DFT results

At the PBE level, orthorhombic Ti$_{2}$HfCN$_{2}$ (space group No. 44) shows an electronic density of states near the Fermi level (within about 0.2 eV) of 0.364 states/eV per atom. According to rev-vdW-DF2, orthorhombic CrB (space group No. 63) has an electronic density of states near the Fermi level (within about 0.2 eV) of 0.670 states/eV per atom and an average v$_{F}$ of 3.369 10⁵ m/s. At the PBE level, the (111) Cu3Au-type VPt$_{3}$ surface (6.8 Å film) shows an electronic density of states near the Fermi level (within about 0.2 eV) of 1.310 states/eV per atom, a spin polarisation near the Fermi level of 47.34 % and a largest atomic spin magnetic moment of 1.399 Bohr magnetons. According to LDA, the (11$\bar{2}$0) rhombohedral PbSnSb$_{2}$ surface (space group No. 160) (8.3 Å film) (remark: doubtful) has an electronic density of states near the Fermi level (within about 0.2 eV) of 0.371 states/eV per atom.